SnCdAg2Te4 (I-42m, No. 121)
functional: rVV10
calculated bandgap: 0.00 eV

Mo3Ta (Immm, No. 71), uniaxial [001] strain of -2%
functional: GGA-PBEsol
DOS within ~0.2 eV of E_F: 0.466 states/eV per atom
average Fermi velocity: 7.623 10⁵ m/s
energy relative to the unstrained structure: 5.969 meV per atom
uniaxial stress (+ tensile, − compressive): -5.886 GPa

PbGaPt2Ca (P4/nmm, No. 129)
functional: MACE-MPA-0 (machine-learned potential)
V/N: 21.7 Å³/atom

AsNO (Cc, No. 9), fixed PNO cell
functional: DD-r2SCANH
calculated E_g (direct): 6.231 eV

LiCu2AgZrSe4 (P-42m), +4.5% shear strain between [001] and [100]
functional: r²SCAN
energy relative to the unstrained structure: 2.273 meV per atom
shearing stress: 0.634 GPa

Ti2ZnMgIr4 (I4/mmm, No. 139)
functional: HSE
DOS within ~0.2 eV of E_F: 0.061 states/eV per atom

Zr3SiP (Cmcm, No. 63)
functional: r²SCAN
Debye temperature from elastic constants: 362.1 K

GeF4 (C2/c, No. 15)
functional: HSE06+D3
electron band mass: 0.73 m_0